| formula | functional | remark | lg(kf/s⁻¹) at 200 °C, site-normalised, unit coverages | lg(kf/s⁻¹) at 300 °C, site-normalised, unit coverages | lg(kf/s⁻¹) at 400 °C, site-normalised, unit coverages | base-10 logarithm of the per-site reverse rate constant in s⁻¹ at 300 °C and unit coverages |
|---|---|---|---|---|---|---|
| CH3CH* + O* → CH2CH* + OH* step on the (100) surface of Rh | harmonic transition-state theory on optB88-vdW//rev-vdW-DF2 | the same calculation in rev-vdW-DF2 missed its lab check on barriers; a lower path, on which other bonds change too, may exist | 1.7 | 3.5 | 4.8 | 1.6 |